Calculated properties

Within HISS, ZrTi4NbN6 in P3m1, #156 is found to have a density of states within about 0.4 eV of the Fermi energy of 0.317 states/eV per atom. AgAl(100) in C2/m, #12 (8.2 Å thick layer) was studied in r2SCAN, where its mean nearest-neighbour (NN) spacing equals 2.771 angstrom, its film thickness t from the outermost nuclear positions equals 6.130 angstrom and its minimum distance between any two atoms equals 2.739 angstrom. Within PBEsol, Zn8Se3Te5 in P3m1, #156 is found to have a calculated max. energy gap near EF of 0.509 eV and a calculated occupied-unoccupied gap of 0.509 eV. RhCoNi2Ag2 in P1, #1 was studied in HSE12s, where its calculated E_gap equals 0.00 eV. D022 vanadium trialuminide in I4/mmm, #139 was studied in r2SCAN+SOC, where its density of states within about 0.4 eV of the Fermi energy equals 0.250 states/eV per atom. YLuO3(0001) in R-3, #148 (5.0 Å thick layer) was studied in r2SCAN, where its EA equals 0.90 eV. The neutral V_Se defect (site 2 of 5) in MgZn5SSe5 in Pm, #6 (24 atoms per supercell, pure elements as reference) was studied in r2SCAN (remark: doubtful: it includes the strain energy of another functional's geometry), where its E_f equals 4.04 eV. Within PBEsol, NbSi(001) in P213, #198 (7.5 Å thick layer) is found to have a γ_surf of 2.13 J m-2. The neutral V_Sb defect (next to 2 Se and 4 Te) in a sheet of Sb2SeTe2 (20 atoms per supercell, pure elements as reference) was studied in r2SCAN, where its E_f equals 1.77 eV. Within SCAN+rVV10, the (010) surface of MnFe6Al5 in Cmmm (6.0 Å film) (remark: doubtful) is found to have a workfunction of 4.71 eV. The P_In defect in silver indium ditelluride in I-42d, #122 (1 in every 8 substituted) was studied in HSE06 (remark: doubtful: it includes the strain energy of another functional's geometry), where its substitutional energy equals 2.85 eV. Within HSE06, Ca2Pb2Te3S in I4/mmm, #139 is found to have a direction-averaged hole mass mh (harmonic mean) of 0.139 m0.